r2SCAN+SOC predicts that a (11-20) slab of copper indium oxide (space group P3m1) (3.4 Å film) has a conduction band minimum below the vacuum level of 4.04 eV.

PBEsol gives a (11-20) slab of SnGe2 (space group P3m1) (4.2 Å film, hydrogen-capped) a conduction band minimum below the vacuum level of 3.33 eV.

PBE+rVV10L gives the (11-20) surface of InAlN2 (space group P3m1) (9.9 Å film) a conduction band minimum below the vacuum level of 4.32 eV.

BLYP predicts that a (11-20) slab of rhombohedral sodium niobate (space group R3c) (11.0 Å film) has a conduction band minimum below the vacuum level of 3.60 eV.

PW91 predicts that a (11-20) slab of MgZnO2 (space group R-3m) (7.5 Å film) has a conduction band minimum below the vacuum level of 3.50 eV.

PBE+D4 gives a two-dimensional crystal of Bi2Sb2Se3Te3 (space group Pm) (2 layers) (remark: doubtful) a conduction band minimum below the vacuum level of 4.46 eV.

r²SCAN gives a (110) slab of lutetium pyrosilicate (space group C2/m) (5.3 Å film) a conduction band minimum below the vacuum level of 2.61 eV.

r2SCAN+rVV10 predicts that a two-dimensional crystal of WMoSe3S (remark: doubtful) has a conduction band minimum below the vacuum level of 3.60 eV.